Simulation summary

crystal & case & functional & remark & intrinsic coercive field for forward switching, from the steepest slope of the energy path [MV/cm] & E$_c$,int from the path's maximum slope, backward direction [MV/cm] \\
\hline
defective WZ Al$_{0.67}$Sc$_{0.33}$N ([V$_{cation}$] = 2.08% of cation sites, [V_N] = 2.08% of N sites, mutually compensating) & stress-free, one quasi-random Al31Sc16N47 cell, uniform polarization reversal through the layered hexagonal structure & DFT-LDA & the same calculation in r2SCAN+rVV10 missed its lab check; real films switch at far lower fields & 5.9 & 6.5 \\